Relaxed structures from a DFT study of Sn on Hf's site next to interstitial H in HfO2 (P21/c)

They can include metastable forms and reference structures, such as a clean host or a free molecule. Learned potentials proposed many of the starting structures, and made any amorphous part.

A periodic cell (HHf47O96Sn, charge -1), relaxed in HSE06:
145
Lattice="-4.2489 10.3633 -5.2169 4.2489 10.3633 5.2169 11.0918 -5.1816 -5.2374" pbc="T T T"
Sn 7.801 5.227 -8.893
O 5.984 6.632 -7.795
O 6.728 9.041 -7.753
O 6.51 3.703 -7.659
O 8.477 0.873 -7.053
O 8.492 11.256 -7.051
O 3.307 6.002 -7.007
O 8.517 6.06 -6.902
Hf 5.079 4.971 -6.751
Hf 5.105 10.117 -6.77
Hf 7.284 2.345 -6.305
Hf 7.273 7.524 -6.293
Hf 2.201 7.551 -6.319
O 8.979 -1.669 -6.025
O 9.014 3.444 -6.038
O 3.897 3.456 -6.006
O -1.206 8.63 -6.027
O 3.923 8.617 -6.038
O 9.014 8.65 -6.031
O 10.753 -3.771 -5.546
O 10.854 1.267 -5.351
O 5.73 1.244 -5.335
O 0.644 6.421 -5.347
O 5.721 6.408 -5.268
O 10.878 6.439 -5.327
O 10.842 11.547 -5.344
O 0.606 11.631 -5.321
O 5.72 11.602 -5.349
O 6.221 3.915 -5.09
O 1.114 9.108 -5.122
O 6.214 9.098 -5.126
O 8.044 1.707 -4.405
O 2.922 6.923 -4.404
O 8.017 6.929 -4.371
O 2.91 12.095 -4.417
O 8.026 12.063 -4.443
O -2.207 12.381 -4.319
Hf 9.782 -2.425 -4.151
Hf 9.755 2.807 -4.152
Hf 9.756 7.979 -4.151
Hf 9.724 13.154 -4.162
Hf 4.657 2.805 -4.136
Hf -0.43 7.953 -4.145
Hf 4.656 7.978 -4.137
Hf -0.299 13.234 -4.141
Hf 4.646 13.154 -4.149
H -2.644 13.058 -3.785
Hf 6.884 0.192 -3.698
Hf 11.991 0.243 -3.72
Hf 1.771 5.396 -3.706
Hf 6.862 5.389 -3.69
Hf 11.983 5.399 -3.707
Hf 1.758 10.555 -3.681
Hf 6.865 10.565 -3.713
Hf 11.979 10.568 -3.728
Hf 6.866 15.75 -3.71
O 8.608 -0.888 -3.422
O 3.49 4.328 -3.427
O 8.588 4.318 -3.434
O -1.41 9.484 -3.36
O 3.504 9.515 -3.438
O 8.585 9.489 -3.427
O 3.497 14.688 -3.444
O 8.565 14.673 -3.423
O 10.407 11.629 -2.756
O 5.318 1.323 -2.72
O 10.414 1.328 -2.747
O 0.2 6.507 -2.726
O 5.301 6.523 -2.704
O 10.397 6.504 -2.739
O 0.217 11.73 -2.712
O 5.311 11.69 -2.744
O 5.294 16.881 -2.742
O 5.794 -1.343 -2.506
O 5.786 3.836 -2.499
O 10.881 3.842 -2.525
O 0.674 3.855 -2.512
O 0.8 9.022 -2.466
O 5.797 9.022 -2.514
O 10.897 9.006 -2.525
O 0.707 14.234 -2.508
O 5.783 14.192 -2.511
O 7.621 0.834 -1.803
O 2.505 6.044 -1.809
O 7.596 6.022 -1.78
O 12.711 6.067 -1.849
O 2.519 11.232 -1.808
O 7.614 11.227 -1.818
O 2.517 16.394 -1.805
O 2.486 0.865 -1.748
Hf 9.338 10.144 -1.551
Hf 4.211 -0.222 -1.519
Hf -0.911 4.971 -1.518
Hf 4.229 4.975 -1.532
Hf 9.33 4.966 -1.538
Hf -0.876 10.139 -1.486
Hf 4.233 10.152 -1.54
Hf -0.905 15.317 -1.519
Hf 4.235 15.325 -1.541
Hf 1.298 2.411 -1.154
Hf 6.461 2.354 -1.111
Hf 11.53 2.377 -1.109
Hf 1.348 7.558 -1.087
Hf 6.444 7.561 -1.094
Hf 11.556 7.558 -1.102
Hf 1.338 12.735 -1.08
Hf 6.452 12.738 -1.094
Hf 1.304 17.922 -1.096
O 8.171 3.424 -0.843
O 3.1 3.458 -0.829
O 13.136 3.538 -0.803
O 3.077 8.637 -0.81
O 8.166 8.633 -0.821
O 3.06 13.816 -0.825
O 4.881 6.445 -0.104
O 9.979 6.439 -0.13
O 4.889 11.618 -0.144
O 0.091 19.28 -0.08
O 0.263 3.95 0.102
O 10.437 3.923 0.1
O 5.422 3.957 0.096
O 0.24 9.101 0.12
O 5.378 9.117 0.087
O 10.468 9.108 0.098
O 0.258 14.255 0.105
O 5.362 14.286 0.105
O 2.085 6.918 0.804
O 7.183 6.939 0.81
O 12.283 6.898 0.787
O 2.093 12.068 0.789
O 7.183 12.09 0.815
O 2.057 17.283 0.806
Hf 3.807 7.999 1.079
Hf 8.914 7.995 1.074
Hf 3.793 13.169 1.062
Hf 6.041 5.433 1.531
Hf 6.014 10.571 1.507
O 2.649 4.333 1.787
O 2.611 9.489 1.807
O 7.747 9.512 1.804
O 2.62 14.669 1.8
O 4.476 11.702 2.426
O 4.452 6.533 2.5
O 4.951 9.046 2.665
Hf 3.348 10.148 3.689

A periodic cell (HHf47O96Sn, charge -1), relaxed in HSE06:
145
Lattice="-4.2489 10.3633 -5.2169 4.2489 10.3633 5.2169 11.0918 -5.1816 -5.2374" pbc="T T T"
Hf 7.774 5.533 -8.861
H 7.783 7.465 -8.385
O 5.95 6.432 -7.926
O 6.629 3.831 -7.72
O 6.568 9.119 -7.708
O 8.475 0.849 -7.037
O 3.308 6.022 -7.005
O 8.493 11.236 -7.046
O 8.417 5.888 -6.903
Hf 5.069 4.957 -6.738
Hf 5.056 10.162 -6.737
Hf 7.315 7.553 -6.438
Hf 7.304 2.374 -6.329
Hf 2.17 7.559 -6.308
O 9.037 8.619 -6.08
O 9.031 -1.715 -6.003
O 3.889 3.443 -6.021
O 9.058 3.39 -6.04
O 3.884 8.648 -6.027
O -1.225 8.672 -6.002
O 10.906 -3.854 -5.364
O 5.737 1.252 -5.357
O 0.684 11.624 -5.355
O 10.857 11.626 -5.355
O 10.853 1.237 -5.338
O 0.612 6.44 -5.333
O 5.732 6.442 -5.343
O 10.852 6.427 -5.349
O 5.739 11.638 -5.344
O 6.216 3.918 -5.114
O 1.086 9.11 -5.1
O 6.21 9.116 -5.13
O -1.934 11.873 -4.609
O 8.036 1.722 -4.422
O 2.928 6.901 -4.42
O 8.041 6.92 -4.447
O 2.949 12.087 -4.423
O 8.062 12.076 -4.445
Hf 4.669 7.981 -4.164
Hf 9.749 7.974 -4.165
Hf 9.809 -2.388 -4.11
Hf 4.644 2.8 -4.149
Hf 9.76 2.795 -4.138
Hf -0.478 8.003 -4.119
Hf -0.426 13.161 -4.146
Hf 4.655 13.179 -4.142
Hf 9.78 13.202 -4.143
Hf 6.869 0.211 -3.71
Hf 11.989 0.212 -3.703
Hf 1.761 5.399 -3.705
Hf 6.884 5.416 -3.736
Hf 11.986 5.393 -3.702
Hf 1.768 10.578 -3.708
Hf 6.878 10.581 -3.728
Hf 11.986 10.572 -3.713
Hf 6.874 15.768 -3.697
O 8.564 -0.882 -3.422
O 3.472 4.306 -3.423
O 8.599 4.32 -3.439
O -1.642 9.483 -3.37
O 3.479 9.488 -3.428
O 8.598 9.493 -3.443
O 8.541 14.632 -3.404
O 3.469 14.682 -3.416
O 5.297 1.339 -2.744
O 10.425 1.358 -2.729
O 0.191 6.495 -2.72
O 5.309 6.518 -2.739
O 10.422 6.519 -2.739
O 0.192 11.689 -2.72
O 5.309 11.692 -2.747
O 10.425 11.689 -2.749
O 5.286 16.891 -2.735
O 5.76 -1.32 -2.494
O 0.678 3.789 -2.476
O 5.789 3.854 -2.512
O 10.903 3.862 -2.504
O 0.686 9.011 -2.492
O 5.79 9.025 -2.518
O 10.904 9.025 -2.51
O 0.688 14.212 -2.496
O 5.762 14.209 -2.503
O 2.501 0.929 -1.91
O 7.605 0.891 -1.83
O 2.507 6.055 -1.821
O 7.621 6.063 -1.834
O 12.739 6.064 -1.823
O 2.505 11.234 -1.818
O 7.618 11.232 -1.84
O 2.497 16.437 -1.81
Hf 9.336 10.148 -1.55
Hf 4.188 -0.187 -1.527
Hf -0.896 4.947 -1.512
Hf 4.234 4.978 -1.545
Hf 9.338 4.978 -1.539
Hf -0.89 10.11 -1.501
Hf 4.218 10.138 -1.547
Hf -0.885 15.325 -1.53
Hf 4.209 15.332 -1.525
Sn 1.383 2.405 -1.059
Hf 6.448 2.389 -1.11
Hf 11.567 2.385 -1.097
Hf 1.325 7.542 -1.085
Hf 6.442 7.559 -1.105
Hf 11.567 7.56 -1.086
Hf 1.322 12.73 -1.09
Hf 6.438 12.731 -1.111
Hf 1.316 17.939 -1.074
O 3.073 3.49 -0.804
O 8.161 3.478 -0.814
O 13.275 3.481 -0.818
O 3.035 8.644 -0.807
O 8.149 8.656 -0.815
O 3.034 13.827 -0.808
O 4.876 6.441 -0.126
O 9.986 6.447 -0.128
O 4.866 11.618 -0.146
O 0.286 3.925 0.114
O 5.363 3.932 0.105
O 10.468 3.934 0.102
O 0.246 9.095 0.125
O 5.344 9.1 0.091
O 10.458 9.105 0.102
O 0.236 14.288 0.11
O 5.343 14.287 0.115
O 0.229 19.527 0.126
O 2.076 6.891 0.798
O 7.183 6.902 0.782
O 12.307 6.892 0.79
O 2.063 12.076 0.792
O 7.185 12.063 0.755
O 2.065 17.265 0.808
Hf 3.782 7.991 1.082
Hf 8.892 7.999 1.079
Hf 3.784 13.15 1.082
Hf 6.008 5.408 1.518
Hf 5.991 10.589 1.489
O 2.616 4.285 1.796
O 2.605 9.48 1.817
O 7.703 9.485 1.809
O 2.625 14.666 1.812
O 4.402 11.654 2.443
O 4.436 6.514 2.487
O 4.92 9.022 2.717
Hf 3.381 10.168 3.7

A periodic cell (HHf47O96Sn, charge -2, net moment 1 μB), relaxed in HSE06:
145
Lattice="-4.2489 10.3633 -5.2169 4.2489 10.3633 5.2169 11.0918 -5.1816 -5.2374" pbc="T T T"
Hf 7.755 5.543 -8.85
H 7.741 7.464 -8.403
O 5.932 6.44 -7.896
O 6.637 3.841 -7.716
O 6.581 9.113 -7.727
O 8.478 0.849 -7.035
O 3.286 5.979 -6.992
O 8.508 11.238 -7.046
O 8.421 5.912 -6.909
Sn 4.964 10.174 -6.783
Hf 5.065 4.952 -6.731
Hf 7.289 7.574 -6.417
Hf 7.311 2.378 -6.329
Hf 2.176 7.545 -6.304
O 9.062 3.402 -6.056
O 9.042 8.613 -6.082
O 9.05 -1.735 -6.034
O 3.886 3.426 -6.028
O 3.903 8.537 -6.032
O -1.213 8.666 -6.014
O 10.854 1.244 -5.355
O 5.734 1.255 -5.367
O 10.864 6.43 -5.351
O 0.668 11.627 -5.357
O 10.872 11.622 -5.356
O 10.877 -3.886 -5.33
O 0.599 6.434 -5.332
O 5.735 6.413 -5.322
O 5.821 11.727 -5.235
O 6.216 3.907 -5.111
O 1.096 9.113 -5.109
O 6.298 9.024 -5.02
O -1.966 11.895 -4.611
O 8.042 1.731 -4.428
O 2.913 6.899 -4.403
O 8.065 6.893 -4.444
O 8.134 12.04 -4.449
O 2.946 12.094 -4.425
Hf 4.632 2.806 -4.151
Hf 4.677 7.984 -4.158
Hf 9.75 7.975 -4.168
Hf -0.455 13.164 -4.161
Hf 9.819 -2.383 -4.107
Hf 9.769 2.814 -4.144
Hf -0.477 8.015 -4.122
Hf 4.673 13.165 -4.142
Hf 9.79 13.196 -4.14
Hf 6.841 0.222 -3.747
Hf 11.97 0.218 -3.697
Hf 1.744 5.404 -3.708
Hf 6.883 5.414 -3.731
Hf 11.988 5.4 -3.7
Hf 1.771 10.586 -3.712
Hf 6.878 10.576 -3.729
Hf 11.985 10.575 -3.714
Hf 6.881 15.768 -3.701
O 8.528 -0.888 -3.498
O 3.465 4.311 -3.427
O 8.598 4.318 -3.433
O -1.64 9.502 -3.382
O 3.481 9.497 -3.43
O 8.617 9.492 -3.436
O 8.55 14.63 -3.408
O 3.467 14.691 -3.422
O 5.229 1.34 -2.771
O 10.497 1.44 -2.766
O 0.185 6.52 -2.724
O 5.308 6.515 -2.73
O 10.428 6.532 -2.738
O 0.189 11.7 -2.726
O 5.29 11.683 -2.707
O 10.436 11.696 -2.743
O 5.283 16.876 -2.743
O 5.761 -1.34 -2.514
O 0.675 3.844 -2.509
O 5.778 3.857 -2.511
O 10.913 3.902 -2.495
O 0.687 9.026 -2.498
O 5.774 9.031 -2.478
O 10.918 9.032 -2.513
O 0.687 14.214 -2.499
O 5.764 14.193 -2.511
O 2.52 0.891 -1.892
O 7.463 0.889 -1.87
O 2.498 6.055 -1.818
O 7.616 6.061 -1.829
O 12.746 6.067 -1.824
O 2.497 11.236 -1.817
O 7.616 11.229 -1.833
O 2.496 16.432 -1.805
Hf 9.334 10.143 -1.557
Hf 4.22 -0.201 -1.543
Hf -0.889 4.954 -1.515
Hf 4.22 4.98 -1.543
Hf 9.342 4.979 -1.534
Hf -0.892 10.127 -1.512
Hf 4.215 10.143 -1.536
Hf -0.889 15.324 -1.531
Hf 4.214 15.332 -1.539
Hf 1.351 2.361 -1.1
Hf 6.43 2.407 -1.103
Hf 11.57 2.378 -1.089
Hf 1.322 7.547 -1.088
Hf 6.434 7.558 -1.102
Hf 11.573 7.566 -1.09
Hf 1.321 12.737 -1.092
Hf 6.426 12.722 -1.106
Hf 1.322 17.942 -1.072
O 3.047 3.483 -0.821
O 8.169 3.464 -0.82
O 13.279 3.487 -0.811
O 3.033 8.645 -0.805
O 8.143 8.651 -0.822
O 3.039 13.827 -0.81
O 4.866 6.443 -0.124
O 9.981 6.46 -0.135
O 4.853 11.612 -0.114
O 0.275 3.927 0.107
O 5.347 3.941 0.106
O 10.472 3.968 0.097
O 0.25 9.104 0.122
O 5.341 9.098 0.109
O 10.445 9.102 0.078
O 0.24 14.288 0.107
O 5.347 14.285 0.098
O 0.243 19.515 0.124
O 2.079 6.893 0.789
O 7.176 6.9 0.785
O 12.302 6.892 0.788
O 2.073 12.086 0.799
O 7.166 12.068 0.768
O 2.066 17.278 0.815
Hf 3.776 7.988 1.083
Hf 8.895 7.984 1.067
Hf 3.788 13.171 1.08
Hf 6.005 5.404 1.523
Hf 6.001 10.574 1.503
O 2.616 4.293 1.792
O 2.615 9.494 1.818
O 7.706 9.471 1.791
O 2.618 14.676 1.798
O 4.439 6.523 2.49
O 4.438 11.699 2.498
O 4.919 9.034 2.725
Hf 3.371 10.159 3.717

A periodic cell (HHf47O96Sn, charge -2, net moment 1 μB), relaxed in HSE06:
145
Lattice="-4.2489 10.3633 -5.2169 4.2489 10.3633 5.2169 11.0918 -5.1816 -5.2374" pbc="T T T"
Sn 7.86 5.386 -8.904
O 6.082 6.567 -7.865
O 6.6 3.751 -7.689
O 6.669 9.028 -7.732
O 8.758 6.295 -7.183
O 8.487 0.886 -7.055
O 3.355 6.041 -7.013
O 8.481 11.253 -7.045
Hf 5.104 10.117 -6.755
Hf 5.172 4.993 -6.708
Hf 7.29 2.359 -6.309
Hf 7.303 7.421 -6.269
Hf 2.209 7.55 -6.31
O 8.99 -1.681 -6.022
O 3.895 3.47 -6.019
O 9.005 3.502 -6.044
O -1.215 8.641 -6.033
O 3.873 8.681 -6.006
O 8.999 8.671 -5.992
H 7.206 5.475 -5.929
O 10.776 -3.83 -5.469
O 10.846 1.267 -5.357
O 0.62 6.427 -5.354
O 0.631 11.622 -5.356
O 5.734 11.621 -5.354
O 5.737 1.223 -5.336
O 10.869 6.445 -5.338
O 10.843 11.593 -5.346
O 5.493 6.499 -5.228
O 6.152 3.818 -5.053
O 1.093 9.115 -5.118
O 6.201 9.111 -5.112
O -2.139 12.108 -4.529
O 8.063 1.703 -4.431
O 2.863 6.964 -4.375
O 2.938 12.09 -4.435
O 8.038 12.088 -4.431
O 8 6.994 -4.341
Hf 9.763 2.816 -4.16
Hf -0.436 7.964 -4.153
Hf 4.657 13.171 -4.154
Hf 9.797 -2.399 -4.14
Hf 4.619 2.794 -4.121
Hf 4.638 8.001 -4.109
Hf 9.76 8.01 -4.142
Hf -0.469 13.171 -4.149
Hf 9.759 13.186 -4.14
Hf 6.854 5.395 -3.805
Hf 6.884 0.202 -3.701
Hf 11.975 0.207 -3.706
Hf 1.759 5.401 -3.7
Hf 11.984 5.407 -3.711
Hf 1.765 10.585 -3.709
Hf 6.871 10.575 -3.72
Hf 11.981 10.583 -3.719
Hf 6.9 15.756 -3.689
O 8.585 4.326 -3.461
O 8.588 -0.896 -3.415
O 3.466 4.321 -3.418
O -1.52 9.463 -3.392
O 3.476 9.536 -3.404
O 8.599 9.52 -3.419
O 3.47 14.667 -3.427
O 8.596 14.68 -3.401
O 5.31 1.318 -2.734
O 10.416 1.339 -2.747
O 0.19 6.514 -2.727
O 5.294 6.522 -2.694
O 10.408 6.517 -2.743
O 0.258 11.714 -2.743
O 5.313 11.701 -2.747
O 10.412 11.659 -2.743
O 5.303 16.873 -2.741
O 5.783 -1.344 -2.506
O 5.773 3.843 -2.495
O 0.662 3.855 -2.513
O 10.882 3.852 -2.522
O 0.733 9.028 -2.486
O 5.792 9.033 -2.5
O 10.899 9.022 -2.51
O 0.666 14.224 -2.486
O 5.779 14.209 -2.514
O 2.51 0.872 -1.851
O 7.626 0.874 -1.828
O 2.498 6.049 -1.806
O 7.6 6.034 -1.837
O 12.717 6.062 -1.839
O 2.517 11.249 -1.801
O 7.611 11.228 -1.816
O 2.504 16.411 -1.819
Hf 9.313 4.979 -1.554
Hf 4.214 -0.223 -1.537
Hf -0.903 4.962 -1.519
Hf 4.235 4.973 -1.529
Hf 9.331 10.145 -1.535
Hf -0.849 10.155 -1.526
Hf 4.224 10.157 -1.531
Hf -0.92 15.311 -1.509
Hf 4.222 15.331 -1.544
Hf 1.323 2.371 -1.12
Hf 6.443 2.371 -1.108
Hf 11.542 2.385 -1.104
Hf 6.442 7.537 -1.108
Hf 1.336 7.552 -1.087
Hf 11.555 7.557 -1.094
Hf 1.331 12.746 -1.091
Hf 6.459 12.751 -1.105
Hf 1.303 17.925 -1.092
O 3.052 3.482 -0.827
O 8.161 3.458 -0.83
O 13.212 3.505 -0.807
O 3.053 8.642 -0.806
O 8.161 8.626 -0.826
O 3.045 13.833 -0.81
O 4.869 6.436 -0.102
O 9.984 6.435 -0.134
O 4.874 11.625 -0.139
O 0.186 19.398 0.021
O 0.244 3.944 0.103
O 5.358 3.925 0.114
O 10.459 3.93 0.101
O 0.25 9.106 0.118
O 5.356 9.101 0.095
O 10.465 9.092 0.105
O 0.253 14.281 0.121
O 5.354 14.29 0.101
O 2.069 6.9 0.803
O 7.185 6.887 0.784
O 12.297 6.9 0.787
O 2.082 12.08 0.796
O 7.168 12.069 0.778
O 2.071 17.262 0.789
Hf 3.786 7.989 1.082
Hf 8.904 7.974 1.069
Hf 3.792 13.173 1.071
Hf 5.998 5.396 1.527
Hf 6.003 10.566 1.495
O 2.612 4.314 1.808
O 2.604 9.488 1.806
O 7.729 9.481 1.785
O 2.606 14.666 1.807
O 4.453 11.691 2.446
O 4.437 6.526 2.498
O 4.927 9.034 2.688
Hf 3.355 10.154 3.697
